First-principles data

Q: What does B2GP-PLYP-D3(BJ)//ωB97X-D3(BJ) give for the gas-phase dissociative electron attachment e⁻ + AlO(OH) → Al(OH) + O⁻ (remark: not checked against measurements)?
A: The thermochemical threshold at 0 K is 3.02 eV.

Q: What does B2GP-PLYP-D3(BJ)//ωB97X-D3(BJ) give for the gas-phase dissociative electron attachment e⁻ + InMe(tBu) → InMe + tBu⁻ (remark: not checked against measurements)?
A: The thermochemical threshold at 0 K is 0.79 eV.

Task: estimate the PBE0-D3(BJ)//ωB97X-D3(BJ) result for the gas-phase dissociative ionization e⁻ + NbEtCl4 → NbCl4⁺ + C2H5 + 2 e⁻ (remark: not checked against measurements).
Answer: thermochemical threshold at 0 K 9.28 eV

Task: estimate the PBE0-D3(BJ)//ωB97X-D3(BJ) result for the gas-phase dissociative ionization e⁻ + Mo(CO)3(PMe3) → Mo(CO)3 + PMe3⁺ + 2 e⁻ (remark: not checked against measurements).
Answer: thermochemical threshold at 0 K 9.43 eV

Task: estimate the ωB97M-V//ωB97X-D3(BJ) result for the gas-phase dissociative electron attachment e⁻ + TeCl(SMe) → TeCl⁻ + SMe (remark: not checked against measurements).
Answer: thermochemical threshold at 0 K -0.15 eV

Task: estimate the CCSD(T)//ωB97X-D3(BJ) result for the Pt⁺ + OAc + 2e⁻ product channel in the electron ionization of gas-phase Pt(OAc) (remark: not checked against measurements; includes a large, rough spin-orbit shift).
Answer: thermochemical threshold at 0 K 11.92 eV

Q: What does B2GP-PLYP-D3(BJ)//ωB97X-D3(BJ) give for the reaction WCl(OH)(g) + e⁻ → WCl(g) + OH⁺(g) + 2e⁻ (remark: not checked against measurements; a ground state's spin is unsure)?
A: The thermochemical threshold at 0 K is 18.20 eV.

Q: What does B2GP-PLYP-D3(BJ)//ωB97X-D3(BJ) give for the gas-phase DEA reaction COBr + e⁻ → CBr⁻ + O (remark: not checked against measurements)?
A: The thermochemical threshold at 0 K is 6.11 eV.

Q: What does B2GP-PLYP-D3(BJ)//ωB97X-D3(BJ) give for the gas-phase dissociative electron attachment e⁻ + AlCl3(SMe2) → AlCl3⁻ + Me2S (remark: not checked against measurements)?
A: The thermochemical threshold at 0 K is -0.01 eV.

Q: What does PBE0-D3(BJ)//ωB97X-D3(BJ) give for the gas-phase dissociative electron attachment e⁻ + SO3 → SO2 + O⁻ (remark: not checked against measurements)?
A: The thermochemical threshold at 0 K is 2.19 eV.

Q: What does B2GP-PLYP-D3(BJ)//ωB97X-D3(BJ) give for the gas-phase DEA reaction PH2F + e⁻ → PH2⁻ + F (remark: not checked against measurements)?
A: The thermochemical threshold at 0 K is 3.56 eV.

Task: estimate the B2GP-PLYP-D3(BJ)//ωB97X-D3(BJ) result for the gas-phase dissociative electron attachment e⁻ + ZrCpF → ZrCp + F⁻ (remark: not checked against measurements; a ground state's spin is unsure).
Answer: thermochemical threshold at 0 K 3.69 eV